Calculated properties

Task: estimate the DD-RSH-CAM result for silver incorporated on the zinc sublattice in ordered Mg₀.₂₅Zn₀.₇₅Se [P4̄3m, no. 215] (ordered phase of the alloy) (remark: this method missed its lab check on levels).
Answer: zero-phonon energy for electron capture at a centre of charge 0 2.59 eV, relaxation energy E_rel (electron capture, initial charge 0) 0.26 eV, average vibrational quantum for electron capture by a centre of charge 0 25 meV, lower bound on the Huang–Rhys factor S for electron capture in charge state 0 10.4, classical nonradiative multiphonon (NMP) barrier for electron capture in charge state 0 5.22 eV and emission maximum assuming radiative electron capture by a center of charge 0 2.33 eV

Q: What does r2SCAN+rVV10 give for the band of the Mo-O stretch of O bonded to three Hf and Mo (mixed with the symmetric Mo-F stretch of F bonded to Hf and Mo; one mode per cell) at the reacting site after the step O-H* + MoF6 → O-MoF5* + HF on hydroxyl-terminated monoclinic HfO₂(1̄11) with 2.3 terminal and 2.3 bridged OH per nm² (computational cell 1.3 nm² in area) (remark: such values missed their lab check in r2SCAN+rVV10; other bonds also changed, which the equation doesn't show; the product may have lower forms)?
A: The harmonic wavenumber is 556 1/cm and the harmonic wavenumber with deuterium substituted for hydrogen is 555 1/cm.